Within transition-state theory on r2SCAN+rVV10 (no better than guessing on published processes), the initial uptake of tetrakis(dimethylamido)hafnium after the inhibitor pyrrole (100 Pa; a full layer wherever it stays) on bare W(110) versus amorphous Si3N4 with 4.3 NH2 and 4.3 NH per nm² (precursor at 10 Pa) (remark: this method missed its lab check on sticking probabilities; first steps on ideal surfaces, not a film's selectivity; one patch of a glass that a learned potential made; the slab has a lower form; this approach missed its lab check on selectivity; uptake on Si3N4 is rough; uptake on W(110) is rough) is found to have a log10 of the uptake selectivity for W(110) over Si$_3$N$_4$ (ratio of rates) at 150 °C of -10.2, a log10 of the uptake selectivity for W(110) over Si$_3$N$_4$ (ratio of rates) at 250 °C of -8.6 and a log10 of the uptake selectivity for W(110) over Si$_3$N$_4$ (ratio of rates) at 350 °C of -7.4.
Within PBEsol on HSE06 geometries, O in an interstitial position next to Pt at a substitutional site ($\mathrm{O_{i}}$–$\mathrm{Pt_{Si}}$) in diamond cubic elemental silicon [No. 227] (charge +1, spin 1/2, about Cs symmetry, nucleus: Si with 4 Si at 2.35 to 2.37 Å, 5.89 Å from the atom with the most spin, mean of 2 alike) (remark: probably depends on the cell's size; the isotropic part lacks core polarization) is found to have an isotropic part of the ²⁹Si hyperfine tensor of -4.17 MHz and a b(²⁹Si) (A∥ = a + 2b) of -1.67 MHz.
Within r2SCAN+rVV10, 12.5% Ce-substituted polar orthorhombic HfO$_2$ (Pca21) with layer-by-layer dopant filling of adjacent cation planes normal to a (no applied stress, Hf$_{28}$Ce$_4$O$_{64}$ supercell, polarization reversed uniformly by way of the tetragonal phase) (remark: the tetragonal structure is no minimum here, so the path may pass by others) is found to have a mean anion displacement relative to the cations of 0.564 Å and a path-averaged effective charge of an anion of -1.92 e.
Within HSE06-D3(BJ)//r2SCAN+rVV10, the reaction N-H* + MoCl5 → N-MoCl4* + HCl at a full inhibitor layer of pinacolborane (bound by HBpin + H* → BC6H12O2* + H2; 1.7 per nm²), less one molecule per cell, on a-Si$_3$N$_4$ with an areal density of 4.3 per nm² for NH$_2$ and 4.3 per nm² for NH (lateral cell area: 1.16 nm²) (remark: not checked against measurements; its edge-sharing tetrahedra may be unusually reactive; one patch of a glass that a learned potential made; the slab has a lower form) is found to have a TS energy relative to separated reactants of -1.29 eV, an activation barrier from the adsorbed state of 0.38 eV, a ΔE‡ shift of the TS level by the inhibitor (inhibited − uninhibited, best site on each) of -0.02 eV, an E(adsorbed products) − E(separated reactants) of -1.57 eV and a ΔE$_{rxn}$ (separated reactants → separated products) of -1.15 eV.
Within r²SCAN, an O atom (bonded to 3 In and 1 Ga; to 2 In and 1 Ga without the defect; 2.74 Å from the defect) at an O vacancy holding one H (charge -1; as H on metal; the missing O was bonded to 2 In and 1 Ga; nearest metals Ga at 1.6 Å, In at 1.9 Å, In at 2.3 Å, In at 3.2 Å and Zn at 3.3 Å) in amorphous 1:2:1 indium-gallium-zinc oxide (remark: such values missed their lab check; a learned potential made the glass; metals trap two of the electrons, and in HSE06 such forms are almost never as stable as charge +1) is found to have a nuclear quadrupole coupling constant C_Q of ¹⁷O of 2.41 MHz and an electric field gradient asymmetry parameter of 0.46.
Within r2SCAN+rVV10//rev-vdW-DF2, the elementary step Al(CH$_3$)$_2$Cl$_2$* → Al(CH$_3$)$_2$Cl* + Cl* at the Al/Ni-terminated (110) surface of NiAl (remark: this method puts whole depositions too far uphill) is found to have a reaction energy with each species adsorbed separately of -0.21 eV.
The reaction O-H* + InCp → O-In* + CpH (InCp = (cyclopentadienyl)indium) on amorphous SiO2 with 4.1 OH per nm² (1.45 nm² cell, gas at 10 Pa) was studied in transition-state theory on optB88-vdW//r2SCAN+rVV10 (remark: r2SCAN+rVV10 missed its lab check on sticking probabilities; one patch of a glass that a learned potential made; the adsorbed and transition states count from slightly different forms of the surface; the slab has a lower form), where its log10 of the site-normalized net reaction rate in s⁻¹ at 150 °C, with competing channels neglected equals 3.7, its log10 of the site-normalized net reaction rate in s⁻¹ at 250 °C, with competing channels neglected equals 3.2, its log10 of the site-normalized net reaction rate in s⁻¹ at 350 °C, with competing channels neglected equals 2.9 and its log10 of the site-normalized net reaction rate in s⁻¹ at 450 °C, with competing channels neglected equals 2.7.
An In atom (neighbours O at 2.14, 2.16, 2.25 and 2.27 Å; nearest metal Ga at 3.06 Å; 2.02 Å from the defect) with the most spin in its sphere at an O vacancy holding one H (charge 0; as H on metal; the missing O was bonded to 2 In and 1 Ga; nearest metals In at 2.0 Å, Zn at 2.2 Å, Zn at 2.6 Å, Zn at 2.7 Å and Ga at 2.9 Å) in a-InGaZnO$_4$ (cooling rate 270 K/ps) was studied in LAK on r2SCAN geometries (remark: not checked against measurements; a learned potential made the glass; it may ionize in a larger cell; the isotropic part lacks core polarization), where its isotropic ¹¹⁵In HFCC equals 6178 MHz, its A$_{min}$(¹¹⁵In) (hyperfine principal value of smallest magnitude) equals 6102 MHz, its principal value of A(¹¹⁵In) with the second-largest magnitude equals 6108 MHz and its largest-magnitude principal value of the ¹¹⁵In hyperfine tensor equals 6324 MHz.
An O atom (bonded to 3 In; 2.51 Å from the defect) at interstitial H (charge +1; as a hydroxyl; nearest metals In at 2.6 Å, In at 2.7 Å, Zn at 2.9 Å, In at 2.9 Å and In at 3.1 Å) in amorphous 3:1:1 indium-gallium-zinc oxide was studied in r²SCAN (remark: not checked against measurements; a learned potential made the glass; without the cell's charged background, about 0.2 eV higher per unit of positive charge; with the core hole its sign may differ), where its O 1s BE shift (initial state only) vs. mean O BE of the defect-free film equals -0.17 eV and its initial-state O 1s core-level binding energy shift relative to the same atom in the defect-free structure equals 0.11 eV.
Within r²SCAN, a Zn atom (bonded to 4 O; 3.64 Å from the defect) at an O vacancy holding one H (charge -1; as H on metal; the missing O was bonded to 3 Ga; nearest metals Ga at 1.3 Å, Ga at 2.0 Å, Ga at 2.4 Å, Ga at 3.0 Å and Ga at 3.5 Å) in a-Ga-Zn-O (cation ratio Ga:Zn = 5:1) (remark: not checked against measurements; a learned potential made the glass; metals trap two of the electrons, and in HSE06 such forms are almost never as stable as charge +1; without the cell's charged background, about 0.2 eV higher per unit of positive charge; with the core hole its sign may differ) is found to have a Zn 1s BE shift (initial state only) vs. mean Zn BE of the defect-free film of -0.09 eV and an initial-state Zn 1s core-level binding energy shift relative to the same atom in the defect-free structure of -0.37 eV.
Within r2SCAN ΔSCF on r2SCAN+rVV10 geometries, a C atom (bonded to 2 H, N and C; C-N 1.41 Å, C-C 1.51 Å) of intact adsorbed NEt3 on Ru(0001)-(2×2) with 0.25 ML of O in hcp sites (0.99 nm⁻² coverage) (remark: not checked against measurements) is found to have a core-level C 1s binding-energy shift (relative to C bonded to 2 H, N and C in gaseous NEt3, after adding the adsorbate-free surface's work function) of -0.67 eV, an initial-state part of the C 1s shift (relative to C bonded to 2 H, N and C in gaseous NEt3, after adding the adsorbate-free surface's work function) of 1.93 eV and a final-state (screening) part of the C 1s shift (relative to C bonded to 2 H, N and C in gaseous NEt3, after adding the adsorbate-free surface's work function) of -2.60 eV.
Ru at the bcc Mo Σ11 (332)[1$\bar{1}$0] symmetric tilt boundary (0.93 nm² per solute atom) was studied in r²SCAN (remark: not checked against measurements), where its solute energy at the most stable free-surface site on either side of the fracture, relative to substitutional solution in bulk Mo (negative = segregates) equals -0.78 eV.